First-principles data

[r²SCAN] V2TiReS8 (space group Pmm2), Pmm2 order with 0% unlike pairs: near-Fermi-level density of states (DOS, window half-width ≈ 0.4 eV) = 0.249 states/eV per atom, spin polarisation in the vicinity of the Fermi level = -21.77 %, maximum local spin moment = 0.984 Bohr magnetons
[vdW-DF2] MgZrNi2 (space group P4/mmm), P4/mmm order with 33% unlike pairs: near-Fermi-level density of states (DOS, window half-width ≈ 0.4 eV) = 0.703 states/eV per atom
[N12] Mo6Co7 (space group R-3m), at 4.5 GPa: near-Fermi-level density of states (DOS, window half-width ≈ 0.4 eV) = 1.215 states/eV per atom, spin polarisation in the vicinity of the Fermi level = -4.39 %, maximum local spin moment = 0.794 Bohr magnetons
[OFR2] SnAl2GeP4 (space group #38), Amm2 atomic arrangement with 0% mixed pairs: near-Fermi-level density of states (DOS, window half-width ≈ 0.4 eV) = 0.170 states/eV per atom
[PBEsol] CrPt2Cd (space group #123): near-Fermi-level density of states (DOS, window half-width ≈ 0.4 eV) = 0.702 states/eV per atom, arithmetic mean of the Voigt and Reuss shear moduli = 80.68 GPa, Young's modulus (Voigt–Reuss–Hill average) = 211.8 GPa, ω_max(Γ) of the simulation cell = 271.7 cm-1, maximum local spin moment = 2.060 Bohr magnetons, Poisson's ratio (Hill) = 0.313
[PBEsol] PdSnTeSe3 (space group #4): near-Fermi-level density of states (DOS, window half-width ≈ 0.4 eV) = 0.310 states/eV per atom
[HSE06] Y4RuNi3 (space group #139), I4/mmm atomic arrangement with 50% mixed pairs: near-Fermi-level density of states (DOS, window half-width ≈ 0.4 eV) = 0.481 states/eV per atom
[BEEF-vdW] ZrNbMn2 (space group #141), alternating spin-up and spin-down (110) planes: near-Fermi-level density of states (DOS, window half-width ≈ 0.4 eV) = 0.886 states/eV per atom, maximum local spin moment = 0.000 Bohr magnetons